DFT results

A V atom (in ClHO2V; bonded to 2 O and Cl, and to O of the surface) of the adsorbed product of the step O-VOCl2* + H2O → O-VOCl(OH)* + HCl (earlier: VOCl3 binds at O-H and loses Cl as HCl) on (101) surface of α-cristobalite SiO2 with a single-silanol density of 4.9 nm⁻² (coverage 0.61 × 10¹⁴ cm⁻²) was studied in r2SCAN ΔSCF on r2SCAN+rVV10 geometries (remark: its lab check passed, but had no case like this; its calibration, in a metal, may not carry over; the product may have lower forms; less sure, as electrons probably drifted into a level that the hole pulls down; less sure for a transition metal in a compound), where its core-level V 2p3/2 binding energy (from the vacuum level of the adsorbate-free surface, calibrated to one measured line) equals 523.49 eV.